Calculated properties

We ran LDA on VHfTa2Si2 in Amm2 (at 6 GPa) and found that its volume is 15.0 Å³/atom.
We ran MACE-MPA-0 (machine-learned potential) on alpha-WB in I41/amd (-3% biaxial strain in the (001) plane, other dimensions held) and found that its energy relative to the unstrained cell is 62.16 meV/atom and its mean in-plane stress, positive in tension is -33.50 GPa.
We ran PBEsol on Al2NP in P3m1, No. 156 (remark: without LO-TO splitting) and found that its highest zone-center phonon is 642 cm-1.
When TiMoSTe3 in P3m1, No. 156 ([0001] axis strained uniaxially by -2.25%) is calculated with rev-vdW-DF2, the volume is 24.0 Å³/atom.